{"compound": "Pd₄PtAg₄", "space_group": "#139", "system": "+2% [001] uniaxial strain", "method": "PBEsol", "volume [Å³/atom]": 15}
{"compound": "NaLiBaSnO₄", "space_group": "#82", "method": "PBEsol", "static dielectric constant": 11}
{"compound": "SrNb₂Cu₂", "space_group": "#139", "system": "with the lattice vectors of SrNb₂Ir₂", "method": "r²SCAN", "theoretical band gap [eV]": 0.0}
{"compound": "Heusler TiRu2Al", "space_group": "Fm-3m", "method": "PBEsol", "density of states within about 0.4 eV of the Fermi level [states/eV per atom]": 0.813, "highest zone-centre vibration of the computed cell [cm⁻¹]": 331.5}